First-principles data

[HSE] CuHgSeBr [Pmma], Hg vacancy, site 2f at 0.25 0.5 0.72 (remark: further charges may be stable): (0/-) CTL above the VBM = 0.13 eV, (0/-) CTL below the CBM = 1.68 eV, (-/2-) CTL above the VBM = 0.87 eV, (-/2-) CTL below the CBM = 0.94 eV
[r²SCAN+rVV10] MnZn4Te5(11-4) [No. 8], MnZn4Te5-terminated, with MnZn4Te5 beneath, from the bulk band edges: valence band maximum below the vacuum level = 5.46 eV
[r²SCAN] Sr2Cr3As2O2 [I4/mmm], (116) surface, ending in half a plane of Sr2O2 over Cr2.5As2 (out of Cr3As2) and Sr2O2 and, on the other side, ending in 0.5 Cr (out of Cr3As2) over half a plane of Sr2O2 and Cr3As2: averaged surface energy E_surf = 1.23 J m-2, mean direction-averaged surface stress (tensile positive) = 0.2 N/m
[HSE] Nb2PS10 [No. 18], As substituting for S, on the 4c site with fractional coordinates (0.17, 0.11, 0.6): (+/0) CTL above the VBM = 0.12 eV, (+/0) CTL below the CBM = 2.23 eV, (0/-) CTL above the VBM = 1.21 eV, (0/-) CTL below the CBM = 1.15 eV
[HSE] ordered Sr0.25Ca0.75HfO3 [No. 6], O monovacancy, at (0.09, 0.5, 0.49) on the 1b Wyckoff position (remark: further charges may be stable): (2+/+) CTL above the VBM = 3.71 eV, (2+/+) CTL below the CBM = 2.36 eV, (+/0) CTL above the VBM = 4.53 eV, (+/0) CTL below the CBM = 1.54 eV
[r²SCAN] hexagonal YPdAl [P-62m], neutral Pd vacancy, site 2d at 1/3 2/3 0.5, Pd-rich: defect formation enthalpy ΔHf = 2.31 eV
[r²SCAN] Ga-1212 (GaCu2PrSr2O7), (611)-oriented surface, O-terminated, with 2 O, O and O beneath and, on the other side, terminated by 2 O, with 3 O beneath: averaged surface energy E_surf = 1.09 J m-2, mean direction-averaged surface stress (tensile positive) = 0.9 N/m
[HSE] CaSb2O4(401) [No. 12], terminated by Sb (out of CaSb), with O (out of SbO2), O, SbO (out of SbO2), Ca (out of CaSb) and O beneath, from the bulk band edges: valence band maximum below the vacuum level = 5.41 eV
[r²SCAN] calcium selenate (CaSeO4) [No. 88], (112)-oriented surface, O-terminated, with O, O and O beneath, from the bulk band edges: valence band maximum below the vacuum level = 8.31 eV
[r²SCAN] GeO2 [P3121], P migration by the interstitial mechanism, α-quartz, charge -1 (remark: In r2SCAN a form with the displaced host atom further from the guest, or the host further rearranged, lies up to 0.3 eV below the lowest compact form): 3D migration barrier = 2.05 eV
[r²SCAN] scheelite-type ScVO4 [I41/a]: E_hull = 24 meV per atom, crystal binding energy relative to isolated atoms = 6.46 eV/atom, volumetric mass density = 4.25 g/cm3; vs observed: ScVO4 (I41/amd): density = 3600 kg/m³
[r²SCAN] InAu4Hf(001) [No. 12], Au-terminated, with Au and Hf beneath: electron work function = 4.60 eV